| Crystal | Space group | Case | Method | Remark | Result |
|---|---|---|---|---|---|
| GaZnAsS | #160 | hole self-trapping | r2SCAN | no self-trapped carrier was found | polaron binding energy 0.00 eV |
| Y3Ge4 | Cmcm | dilute P solute | r2SCAN | it replaces Ge; with a chemical potential of -0.22 eV for the replaced atom | dissolution energy from the elemental solute -1.28 eV |
| stannite SnCdAg2S4 | - | Sb_{Sn} center | HSE06 | - | (0/1+) level relative to the valence band maximum 1.09 eV; donor ionization energy (0/1+) 0.22 eV |
| Al2SiTe | I-42d | Si on Te's site | r2SCAN+rVV10 with HSE06 band edges | - | acceptor ionization energy (1−/0) 0.10 eV; (1−/0) level's depth below the conduction band minimum 1.48 eV; (2−/1−) level relative to the valence band maximum 0.45 eV; (2−/1−) level's depth below the conduction band minimum 1.13 eV |
| RhSnS | P21/c | (001) surface, ending in Sn over RhS | r2SCAN | - | electron work function 4.8 eV |
| InAlAs (In content 88.9%) | #216 | random solid solution | r2SCAN+rVV10 | - | mean atomic volume 27 Å³/atom |
| NiSi3P3 | #4 | (100) face, top layer a half layer of Si, then SiP | r2SCAN | - | electron work function 5.3 eV |
| InZr2N | #166 | (10-11) face, top layer a half layer of N, then Zr | r2SCAN | - | Δz of surface N (positive away from the slab center) -0.23 angstrom |
| HfZrO4 | Pc | W on Hf's site next to a vacancy of Zr, an ordered alloy | PBE0 | some electrons of W_Hf–v_Zr(-7) may be the host's own; W_Hf–v_Zr(-7) may not be converged; some electrons of W_Hf–v_Zr(-8) may be the host's own; W_Hf–v_Zr(-8) may not be converged; the host may rearrange around W_Hf–v_Zr(-8); a level of W_Hf–v_Zr may be missing | (8−/7−) level relative to the valence band maximum 5.97 eV |
| orthorhombic lanthanum gallate | - | Zr_{La} center, in the growth limit that most favours this defect | r2SCAN with HSE06 band edges | - | charge-state +1 formation energy (E_F at the VB maximum) -1.70 eV; charge-state -1 formation energy (E_F at the VB maximum) 8.66 eV |
| Ti2CaO5 | #55 | Tb_{Ca} center, in the growth limit that most favours this defect | r2SCAN with HSE06 band edges | further charges may be stable | charge-state +1 formation energy (E_F at the VB maximum) -4.08 eV |
| Cd4MgTe5 | #119 | Cd_{i} center, in the growth limit that most favours this defect | r2SCAN+rVV10 with HSE06 band edges | further charges may be stable | charge-state +2 formation energy (E_F at the VB maximum) -0.67 eV; charge-state +1 formation energy (E_F at the VB maximum) 0.77 eV; charge-state 0 formation energy (E_F at the VB maximum) 2.38 eV |